DFT results

Calculations on a surface Al atom (bonded to 3 O, and to Cl of the adsorbate; 0.4 Å above the adsorbate-free surface's top heavy atom) beside intact adsorbed AlMe2Cl on pristine α-Al$_2$O$_3$(0001) (coverage 0.73 per nm²) with r2SCAN ΔSCF on r2SCAN+rVV10 geometries (remark: its lab check passed, but had no case like this) yield an E$_B$(Al 2p3/2) − E$_B$(substrate Al 2p3/2) of 0.39 eV, an Al 2p3/2 core-level shift excluding final-state screening, relative to the same line of the substrate of 0.10 eV and an Al 2p3/2 final-state shift vs. the substrate line of 0.29 eV. With PBEsol ΔSCF on r2SCAN+rVV10 geometries, we obtain for a surface Al atom (bonded to 6 Ru and 4 Al, and to C of the adsorbate; level with the adsorbate-free surface's top heavy atom) beside reacted Pt(MeCp)Me3 (split into C8H12Pt (on Al and Ru), CH3 (on Al and Ru) and H (on Ru)) on clean RuAl(110) (coverage 1.00 per nm²) (remark: its lab check passed, but had no case like this; other products may be lower) an E$_B$(Al 2p3/2) − E$_B$(substrate Al 2p3/2) of 0.58 eV.